Computed values

N_O point defect close to the interface of amorphous HfO2 on amorphous In3GaZn2O8 (6.4 Å into the amorphous In3GaZn2O8 from interface 1, at a site bonded to 1 Ga + 2 In + 1 Zn) was studied in TASK (remark: one site in one model; a metastable level in HSE06; the glass itself may hold the carrier; includes a wider rearrangement of the stack; the same calculation in HSE06 missed its lab check), where its +3/+2 CTL referenced to the VBM of amorphous In3GaZn2O8 equals 0.58 eV, its +2/+1 CTL referenced to the VBM of amorphous In3GaZn2O8 equals 1.44 eV, its +2/0 CTL referenced to the VBM of amorphous In3GaZn2O8 equals 0.74 eV and its +1/0 CTL referenced to the VBM of amorphous In3GaZn2O8 equals 0.04 eV.